First-principles data

alpha-Al2O3, N–Y complex (N_O–Y_Al), charge +1
functional: r²SCAN
Bader charge of Al (one atom 2.2 Å from the defect's centre): 2.49 e
Bader charge of Al (one atom 2.3 Å from the defect's centre): 2.49 e
Bader charge of O (one atom 2.4 Å from the defect's centre): -1.63 e
Bader charge of Al (one atom 2.4 Å from the defect's centre): 2.49 e
Bader charge of O (one atom 2.5 Å from the defect's centre): -1.62 e
Bader charge of O (one atom 2.6 Å from the defect's centre, the lower in value of 2 sorts there): -1.66 e

wurtzite AlN (P63mc), Li on Al's site next to interstitial H, charge -1, atom: Al with 4 N at 1.84 to 1.92 Å and 1 Li at 2.57 Å, 2.6 Å from the defect
functional: r²SCAN
Bader charge of Al (ground state): 2.39 e
change in the Bader charge of Al (from the perfect crystal): -0.01 e